r2SCAN+rVV10 predicts that PNF2 [Cmc2_1] has a self-trapped hole (STH) binding energy of 0.67 eV and a STH level depth of 1.74 eV.
r²SCAN gives LiZn2GaO4 [Pmn2_1] a self-trapped hole (STH) binding energy of 0.03 eV and a STH level depth of 0.82 eV.
r²SCAN gives gallium antimonate (GaSbO4) [I4_1md] a self-trapped hole (STH) binding energy of 0.33 eV and a STH level depth of 1.35 eV.
r²SCAN gives LiSn2F9 [P-3c1] a self-trapped hole (STH) binding energy of 1.66 eV, a STH level depth of 3.85 eV and an activation energy for hole hopping of 0.11 eV.
r²SCAN predicts that zircon-type ScVO4 [I41/amd] has a self-trapped hole (STH) binding energy of 0.23 eV and a STH level depth of 0.85 eV.
r²SCAN gives SrHfO3 [Pnma] a self-trapped hole (STH) binding energy of 0.56 eV and a STH level depth of 1.63 eV.
r²SCAN predicts that Na3Ge5TaO14 [P321] has a self-trapped hole (STH) binding energy of 1.42 eV and a STH level depth of 3.66 eV.
r²SCAN predicts that 2H-YCuO2 [P63/mmc] has a self-trapped hole (STH) binding energy of 0.19 eV and a STH level depth of 0.75 eV.
r²SCAN gives LiAlSi2N4 [Pc] a self-trapped hole (STH) binding energy of 0.38 eV and a STH level depth of 1.35 eV.
r2SCAN+rVV10 gives Na10H(CH3)(CN2)4 [P-1] a self-trapped hole (STH) binding energy of 1.37 eV and a STH level depth of 2.71 eV.
r2SCAN+rVV10 predicts that Mg4Zn4P12ON24 [P-43m] has a self-trapped hole (STH) binding energy of 1.08 eV and a STH level depth of 2.23 eV.
r²SCAN gives (NH4)3KSn4F12 [P1] a self-trapped hole (STH) binding energy of 1.41 eV and a STH level depth of 3.21 eV.
r2SCAN+rVV10 gives Li3ScCl6 [P6_3/mcm] a self-trapped hole (STH) binding energy of 0.91 eV and a STH level depth of 2.53 eV.
r²SCAN gives BaPbMgTeO6 [F-43m] a self-trapped hole (STH) binding energy of 0.57 eV and a STH level depth of 1.75 eV.
r²SCAN predicts that Sn3Si2O(PO4)6 [R-3] has a self-trapped hole (STH) binding energy of 0.94 eV, a STH level depth of 2.49 eV and an O-centered hole polaron level depth of 2.49 eV.
r²SCAN predicts that CdZn(NH2)F3 [P2_1] has a self-trapped hole (STH) binding energy of 1.04 eV and a STH level depth of 2.27 eV.
r²SCAN predicts that minium (trilead tetraoxide) (remark: no self-trapped carrier was found) has a self-trapped hole (STH) binding energy of 0.00 eV.
r²SCAN gives Nd2Be2O5 [C2/c] a self-trapped hole (STH) binding energy of 0.89 eV and a STH level depth of 2.46 eV.
r²SCAN predicts that Rb2CaMgF6 [P4/mbm] has a self-trapped hole (STH) binding energy of 1.89 eV, a STH level depth of 4.90 eV and an activation energy for hole hopping of 0.25 eV.
r2SCAN+rVV10 predicts that Na3HI2 [Pnma] has a self-trapped hole (STH) binding energy of 0.69 eV and a STH level depth of 1.95 eV.
r²SCAN predicts that Al2Si2O7 [C2/c] has a self-trapped hole (STH) binding energy of 0.94 eV, a STH level depth of 2.44 eV and an O-centered hole polaron level depth of 2.44 eV.
r²SCAN gives Sr3(BO3)2 [R-3c] a self-trapped hole (STH) binding energy of 0.75 eV and a STH level depth of 2.13 eV.
r2SCAN+rVV10 predicts that CsRb(SH)(SeH) [Pm] has a self-trapped hole (STH) binding energy of 0.68 eV and a STH level depth of 2.24 eV.
r2SCAN+rVV10 gives KTeOF5 [P1] a self-trapped hole (STH) binding energy of 1.40 eV and a STH level depth of 2.93 eV.